Simulation summary

[optB88-vdW//rev-vdW-DF2] the reaction cyclo[C(CH3)CH2CH2CH2CH]* → cyclo[C(CH3)CH2CH2CHCH]* + H* on Hf/N-terminated HfN(100) (remark: not checked against measurements): reaction energy relative to isolated adsorbed species, without coadsorbate interactions = -0.25 eV
[RPBE//rev-vdW-DF2] SiH₄ adsorbate on the NiSi(111) slab with mixed Ni–Si termination and a pre-existing Cl adlayer of 6.9 atoms/nm², surface cell area 1.16 nm² (remark: the same calculation in rev-vdW-DF2 missed its lab check on clean surfaces; it binds differently on the clean surface): weakening of adsorption relative to the clean surface (positive if weaker) = 0.39 eV
[HSE06] gallium substituting for hafnium near the interface of amorphous HfO₂ on amorphous InGaZn₄O₇, d = 6.0 Å from interface 2 into a-HfO₂, local coordination 6 × O (remark: one site in one model; one charge is only metastable; the glass itself may hold the carrier; involves a charge at which the stack's own anions bond to each other; not converged with the cell's size; this method missed its lab check; includes rebonding): ΔQ (+3/+2) = 11.6 amu^½ Å
[r²SCAN+rVV10] H-terminated Ge(111) (one H per surface Ge atom), gain peak (mostly the Ge-H stretch of GeH bonded to three Ge; the lower in wavenumber of 2 such) in the infrared difference spectrum (after less before, reacting groups only, field normal to the surface, 20 cm-1 line width) of the step Ge-H* + SiMe3(NMe2) → Ge-SiMe3* + HNMe2, cell area 1.2 nm² (remark: the product may have lower forms): harmonic vibrational frequency = 2026 cm-1
[HSE06] interstitial Ag near the a-Al₂O₃/a-InGa₃Zn₂O₈ interface, depth 1.5 Å in amorphous InGa₃Zn₂O₈ measured from interface 2, bonds to 4 O in the +3 charge state and to 3 O and 1 Zn in the +1 state (remark: one site in one model; the glass itself may hold the carrier; includes a wider rearrangement of the stack; the defect moves or rebonds away from this site; not converged with the cell's size): +3/+2 trap level above the valence band edge of amorphous InGa₃Zn₂O₈ = 0.80 eV, thermodynamic transition level (+3/+2), energy below the conduction band minimum of amorphous InGa₃Zn₂O₈ = 2.06 eV, +3/+2 trap level above the valence band edge of amorphous Al₂O₃ = 0.41 eV, thermodynamic transition level (+3/+2), energy below the conduction band minimum of amorphous Al₂O₃ = 5.02 eV, +2/+1 trap level above the valence band edge of amorphous InGa₃Zn₂O₈ = 0.80 eV, thermodynamic transition level (+2/+1), energy below the conduction band minimum of amorphous InGa₃Zn₂O₈ = 2.06 eV
[r²SCAN on HSE06 geometries] hexagonal La2O3 [P-3m1], Si on La's site next to interstitial O, charge +2, spin 1/2, about Cs symmetry, nucleus: O with 1 O at 1.32 Å and 5 La at 2.58 to 3.20 Å, 1.32 Å from the atom with the most spin (remark: in a test radical the isotropic part was over 25% off the all-electron value): isotropic ¹⁷O hyperfine constant A_iso = -47.6 MHz, ¹⁷O anisotropic hfi parameter (A∥ − a)/2 = -61.2 MHz
[HSE06] wurtzite AlN [P63mc], B on Al's site next to C on N's site, charge 0, spin 1/2, about C1 symmetry, nucleus: N with 1 B at 1.66 Å and 3 Al at 1.91 to 1.92 Å, 2.66 Å from the atom with the most spin: p-projected spin magnetization within the atom's PAW sphere = 0.026 electrons
[r²SCAN] α-Ga₂O₃ (R-3c) doped with F on 2.08% of the O sites (1.3×10²¹ cm⁻³), periodic charge-neutral doping, pristine r2SCAN lattice constants, SOC not included (remark: not checked against measurements): doping-induced valence band edge shift (aligned at the host cores) = -0.042 eV, Bloch spectral weight of the VB edge = 95 %, F character of the VBM = 0.1 %, CBM shift upon doping, with host-core alignment = -0.104 eV, remaining spectral weight at the bottom of the conduction band = 99 %, proportion of the CBM wavefunction residing on F = 0.5 %
[RPBE ΔSCF on r²SCAN+rVV10 geometries] adsorbate-free Pt(111), surface Pt atom (bonded to 9 Pt, and to O of the adsorbate; level with the adsorbate-free surface's top heavy atom; one of 2 alike) beside the adsorbed product of the step OMe* → H2C=O* + H* (earlier: OMe is adsorbed alone), adsorbate coverage of 0.94 per nm² (remark: the program warned about the relaxation's electronic state; the product may have lower forms): Pt 4f7/2 binding energy (referenced to the Fermi level, calibrated to one measured line) = 71.04 eV, Pt 4f7/2 BE shift from the substrate signal = -0.02 eV
[r²SCAN+rVV10//rev-vdW-DF2] OCHCHCO_ads on rhodium (100) (remark: the same calculation in rev-vdW-DF2 missed its lab check on binding energies): adsorption free energy in the harmonic approximation at 200 °C and 10 Pa = -2.03 eV, adsorption free energy in the harmonic approximation at 300 °C and 10 Pa = -1.72 eV, adsorption free energy in the harmonic approximation at 400 °C and 10 Pa = -1.41 eV
[LAK on r²SCAN geometries] amorphous phase of In-Ga-Zn-O with 2:1:2 cation stoichiometry, O atom (bonded to 3 In and 1 Zn; 3.20 Å from the defect) at interstitial H (charge +1; as a hydroxyl; nearest metals Zn at 2.5 Å, Zn at 2.6 Å, In at 2.8 Å, In at 2.8 Å and In at 3.2 Å) (remark: such values missed their lab check; a learned potential made the glass; includes a lasting rearrangement of the glass): ¹⁷O C_Q = -2.40 MHz
[PBE0-D3(BJ)/SMD//B3LYP-D4] aqueous cleavage of the Si-N bond of Si(OSi(OH)3)(OH)2-NHSiH3 (a cluster model of nitride with silica on it) by OH⁻ with N(CH3)4⁺, explicit solvation by 3 extra waters, 1 molar etchant in preassociated form, associative channel (remark: this method missed its lab check; in ωB97M-V/SMD it lies below a neighboring minimum, so is no barrier from that side): Gibbs free energy change from the isolated reactants to transition state 3 (silicon–nitrogen bond scission) at 25 °C = -1.6 kJ/mol
[HSE06 ΔSCF on r²SCAN+rVV10 geometries] amorphous HfO₂ surface with F at an areal density of 6.7 atoms/nm², surface Hf atom (bonded to 6 O, and to F of the adsorbate; 4.0 Å below the adsorbate-free surface's top heavy atom) beside reacted ClF3 (split into ClF2 (on Hf) and F (on Hf)), adsorbate coverage of 0.84 per nm² (remark: its lab check passed, but had no case like this; one small patch, and a learned potential made the glass; the surface is metastable, as it has a lower form; other products may be lower; less sure for a transition metal in a compound): Hf 4f7/2 BE shift from the substrate signal = 0.00 eV
[r²SCAN+rVV10] supported Mg_3 cluster on a single layer of MoSe₂, lowest-energy 3D or upright configuration: minimum Mg-Mg interatomic distance in the cluster = 3.00 Å, nearest-neighbor distance to a surface Se atom = 2.74 Å, Bader charge transfer from the cluster to the support (positive when the cluster loses electrons) = 1.68 e, net Hirshfeld spin moment of the cluster = 0.3 μB, E_adh, frozen free-cluster reference (positive = bound) = 1.34 eV
[HSE06 on r²SCAN geometries] amorphous indium-gallium oxide (1:5 In:Ga), O atom (bonded to 3 Ga; 3.16 Å from the defect) at an O vacancy (charge 0; the missing O was bonded to 3 Ga; nearest metals Ga at 1.5 Å, Ga at 1.5 Å, Ga at 3.4 Å, Ga at 3.7 Å and Ga at 3.7 Å) (remark: such values missed their lab check; a learned potential made the glass; includes a lasting rearrangement of the glass): ¹⁷O C_Q = 6.79 MHz
[r²SCAN] tetragonal VAl₃ [I4/mmm], D0₂₂-type, tensile strain along [100] with all other stress components relaxed (remark: run without spin, though a magnetic state lies lower at the highest stress; past the first instability in r2SCAN): separation of the vanadium–aluminum neighbours most extended by the load at 13.8% applied tensile strain = 3.022 Å, separation of the vanadium–aluminum neighbours most extended by the load at 15% applied tensile strain = 3.050 Å, separation of the vanadium–aluminum neighbours most extended by the load at 15.6% applied tensile strain = 3.065 Å, separation of the vanadium–aluminum neighbours most extended by the load at 16.2% applied tensile strain = 3.089 Å, separation of the vanadium–aluminum neighbours most extended by the load at 17.5% applied tensile strain = 3.171 Å
[CCSD(T)//ωB97X-D3(BJ)] gas-phase dissociative ionization e⁻ + ZrF4(NCMe) → ZrF3(NCMe)⁺ + F + 2 e⁻, NCMe: acetonitrile (remark: not checked against measurements): thermodynamic threshold (T = 0 K) = 12.39 eV
[TASK] vacancy on the Ga site near the interface of Al₂O₃ and In₀.₅Ga₀.₅As (110), 9.1 Å deep in In₀.₅Ga₀.₅As at the lower interface 2, In₀.₅Ga₀.₅As(110)/Al₂O₃, 4 As neighbours (remark: one site in one model; shallow levels aren't counted; the defect moves or rebonds away from this site): equilibrium trap charge state with the Fermi level at E_v of In₀.₅Ga₀.₅As = 1 e, favored charge state under n-type-limit conditions, E_F = E_C of In₀.₅Ga₀.₅As = -3 e
[HSE06 ΔSCF] Al₂SiO₅/GaN(0001), added O atom (bonded to 1 H at 0.96 Å, 1 Ga at 1.89 Å and 1 Al at 1.96 Å; 0.9 Å into the amorphous Al2SiO5 from the interface at the Ga face (0001) of GaN) at a Ga dangling bond (backed by three N) with added OH (charge 0; 0.2 Å into the amorphous Al2SiO5 from the interface at the Ga face (0001) of GaN) in a stack (remark: atoms' shifts narrowly missed their lab check; one small model of the interface): E_B − ⟨E_B⟩ for O 1s (average taken inside the amorphous Al₂SiO₅ without the defect) = 0.07 eV
[HSE06 on r²SCAN+rVV10 geometries] vacancy of O at the head-to-tail 90° domain wall on (011) in polar orthorhombic (Pca21) Hf0.5Zr0.5O2, a twin that exchanges b and c, by the operation (a,c,b), cations ordered in planes that alternate along a, charge 0, defect at (0.25, 0.75, 0.75) of the non-polar parent's cell, 3-fold O site, one defect per 75 Å² of wall, wall moving with oxygen staying in its cation tetrahedron (remark: not checked against measurements): ΔE‡ for motion of the undefected domain wall, same area of wall = 0.041 eV
[PW6B95-D3(BJ)//ωB97X-D3(BJ)] gas-phase reaction of cobalt acetylacetonate, Co(acac)2, with atomic chlorine to form Co(CH₃C(O)CHC(CH₂)O)(acac) and HCl, acac: acetylacetonate (remark: the same calculation in ωB97M-V missed its lab check on transition metals' reaction enthalpies): ΔH_rxn at 298 K = -43.1 kJ/mol
[RPBE] hafnium solute at the Σ5 (210)[001] coincidence-site-lattice symmetric tilt boundary in bcc molybdenum, A = 0.89 nm² per solute (remark: only its sign in r2SCAN was checked against measurements): change in ideal work of separation per segregant atom, Rice-Wang thermodynamic model, segregant at its most favourable site on either fracture surface (negative if embrittling) = -0.24 eV
[HSE06] HfSiO4 [I41/amd], Y on Hf's site next to a vacancy of O, charge 0, spin 1/2, about Cs symmetry, nucleus: O with 1 Si at 1.62 Å and 2 Hf at 2.13 to 2.29 Å, 1.62 Å from the atom with the most spin, mean of 2 alike (remark: this charge is never the stable one): isotropic ¹⁷O hyperfine constant A_iso = -31.5 MHz, ¹⁷O anisotropic hfi parameter (A∥ − a)/2 = -9.75 MHz, quadrupolar coupling constant χ of oxygen-17 = -3.07 MHz, quadrupolar asymmetry parameter η_Q = 0.73, Voronoi atomic spin population ρ = 0.057 electrons, s-projected spin magnetization within the atom's PAW sphere = 0.004 electrons
[rev-vdW-DF2//r²SCAN+rVV10] clean Si(111)-(2×2) with adatoms, reaction AsCl3(g) → AsCl2* + Cl* (dissociative adsorption; AsCl2 goes to the Si rest atom and Cl to the Si adatom) at an adatom and the nearest rest atom (bare Si and bare Si), 1.54 nm² surface cell (remark: not checked against measurements): E_ads before reaction (negative = bound) = -0.68 eV, reaction energy relative to the separated reactants = -2.67 eV